Simulation summary

When the (121) surface of Tm3Cu4Ge4 (space group Immm) is calculated with RPBE, the RPBE activation energy for H₂* dissociation is 0.63 eV, the RPBE energy barrier for dissociative chemisorption of H₂(g) is 0.54 eV, the RPBE energy of H₂ fragments coadsorbed on neighboring sites is 0.16 eV, the E_TS for H₂ dissociation in RPBE is 0.54 eV and the ΔE_ads of undissociated H₂ at the RPBE level is -0.08 eV.